Computed values

Crystal; Case; Method; Remark; Mean reaction energy between zero coverage and this coverage [eV]
Ge(100)-(2×1), with one H on each dimer atom, after adsorbing 18.8 O per nm²; reaction O(g) → O(surface), 1.28 nm² cell; RPBE//r2SCAN+rVV10; "r2SCAN+rVV10 missed its lab check on metals; a rebuilt layer, which a real surface needn't reach"; -5.17
initially bare GaN(10-10), after replacing 2.0 N per nm² by 3 Br each; reaction N(surface) + 3/2 Br2(g) → 3 Br(surface) + 1/2 N2(g), 0.99 nm² cell; r2SCAN+rVV10; not checked against measurements; -5.14
Si(111)(2×2) + 2.6 Cl/nm², adsorbed on the bare adatom–rest-atom surface; reaction Cl(g) → Cl(surface), 1.53 nm² surface cell; HSE06//r2SCAN+rVV10; "r2SCAN+rVV10 missed its lab check on metals; a rebuilt layer, which a real surface needn't reach"; -4.09